formula; space group; case; method; formation energy E_f [eV]
Ca2TiO4; Fddd; neutral interstitial Ca (Ca_i), 28-atom cell, from the pure elements; MACE-MPA-0 (machine-learned potential); 2.02